Simulation summary

dissociation of adsorbed NiO(acac) into adsorbed NiO and adsorbed acetylacetonate on the (111) surface of Ni (acac: acetylacetonate) was studied in r²SCAN+rVV10//rev-vdW-DF2 (remark: this method puts whole depositions too far uphill), where its surface reaction energy ΔE, each adsorbate in its own cell equals 0.57 eV.
atomic F adsorbed on diamond(111), with one H on each top C atom (surface coverage 1.14 /nm²) was studied in HSE06-D3//r²SCAN+rVV10 (remark: not checked against measurements; the program warned about an electronic state; the gap nearly closes, so it's sensitive to the cell and method; at best metastable, as a reacted form is lower in r2SCAN+rVV10), where its E_ads (negative for stable adsorption) equals -0.90 eV and its adsorption energy referenced to half a gas-phase F2 molecule equals -0.12 eV.
Within PBE0-D3(BJ)//ωB97X-D3(BJ), gaseous NbCl2 (name: niobium dichloride) (remark: not checked against measurements; a ground state's spin is unsure) is found to have an adiabatic electron affinity of 1.08 eV and an anion vertical detachment energy of 1.13 eV.
the reaction of Si3H8* with Cl* to form SiH3SiH2SiH2* and HCl* on Si-terminated C49-TiSi2(021) (cell with a < c < b) was studied in harmonic transition-state theory on optB88-vdW//rev-vdW-DF2 (remark: the same calculation in rev-vdW-DF2 missed its lab check on barriers; an adsorbate has partly split), where its log₁₀(k_1/s⁻¹), forward step, per site with θ = 1 for each adsorbed reactant, T = 200 °C equals -6.0, its log₁₀(k_1/s⁻¹), forward step, per site with θ = 1 for each adsorbed reactant, T = 300 °C equals -2.4 and its log₁₀(k_1/s⁻¹), forward step, per site with θ = 1 for each adsorbed reactant, T = 400 °C equals 0.1.
Al1 Ni1 (space group Pm-3m) (under [110] uniaxial tensile stress) was studied in RPBE, where its true stress at 1% tensile strain equals 1.81 GPa, its true stress at 2.5% tensile strain equals 4.55 GPa, its true stress at 5% tensile strain equals 8.90 GPa and its true stress at 7.5% tensile strain equals 12.7 GPa.
The reaction Ru(EtCp)2 → C14H17Ru* + H* (by C-H scission, on the surface's metal atoms; Ru(EtCp)2 = bis(ethylcyclopentadienyl)ruthenium) at a full inhibitor layer of 3-hexyne (bound by hexyne → C6H9* + ½ H2; 2.8 per nm²), less one molecule per cell, on clean (100)-oriented TiN surface (1.78 nm² supercell) was studied in rev-vdW-DF2//r²SCAN+rVV10 (remark: not checked against measurements), where its adsorbed-product state energy with respect to the isolated reactants equals 0.39 eV.
Within HISS, interstitial hydrogen in amorphous gallium zinc oxide (Ga:Zn = 2:1) (remark: a learned potential made the glass; not checked against measurements) is found to have a site-to-site standard deviation of the +1/-1 thermodynamic transition level of 0.21 eV, a standard deviation of the (+1/-1) charge transition level over sites, after any downhill hop in each charge state of 0.22 eV and a standard deviation σ of the site-resolved (+1/-1) charge-state transition levels (hydride centers only at charge -1) of 0.23 eV.
Within harmonic transition-state theory on rev-vdW-DF2, MoCl4* dissociation to MoCl3* + Cl* on H/Mo(110) with 5.3 H atoms/nm² (surface cell area 1.12 nm²) (remark: this method missed its lab check on clean surfaces' barriers; it may split as it lands; the barrier may be too low, as DFT didn't follow the whole path; may be too fast, as any rise to the separated fragments isn't counted) is found to have a log10 of the rate constant of the forward reaction in s⁻¹ at 200 °C of 9.4, a log10 of the rate constant of the forward reaction in s⁻¹ at 300 °C of 10.0 and a log10 of the rate constant of the forward reaction in s⁻¹ at 400 °C of 10.4.
Within PBEsol at r²SCAN's lattice, Pt on Si's site next to interstitial F in diamond cubic Si (space group Fd-3m) (charge 0, C1 but nearly Cs symmetry) is found to have a d_min(F–Si) at the defect (64-atom host supercell, 1 k-point) of 1.736 Å.
Within r2SCAN, a freestanding nanowire (growth direction [111], diameter 0.61 nm) of Al3 Sc1 (space group Pm-3m) (Al9Sc3 per period, 12 atoms in total) (remark: not checked against measurements; magnetic here, unlike the bulk, perhaps spuriously) is found to have an energy ΔE above the bulk crystalline phase (T = 0 K) of 1.244 eV per atom and an energy relative to bulk, normalised to the nominal surface area (T = 0 K) of 1.77 J/m^2.
Within HSE06 ΔSCF, an O atom (bonded to 1 Ga at 1.90 Å and 3 Hf at 2.10 to 2.49 Å; 0.9 Å into the amorphous HfO2 from the interface at the Ga face (0001) of GaN) in a stack of HfO2 layer on the (0001) surface of GaN (remark: atoms' shifts narrowly missed their lab check; one small model of the interface) is found to have an O 1s CLS vs. mean BE inside a-HfO2 of 0.43 eV.
initially bare Ru(0001), after adsorbing 7.9 O per nm² (0.76 nm² cell) was studied in r²SCAN+rVV10, where its N_broken (back bonds, per cell) equals 0.0.